Computed values

pristine Ir(111), band of the symmetric C-H stretch of CH3 bonded to C (the lower in wavenumber of 2 such; one mode per cell) at the reacting site before the step ZnEt* → Zn* + Et* (earlier: ZnEt2 dissociates at its bond to Et), 1.0 nm² surface cell by r2SCAN+rVV10 (remark: noisy force constants) => Cartesian spring constant between the bonded atoms along the internuclear axis 28.1 eV/Å²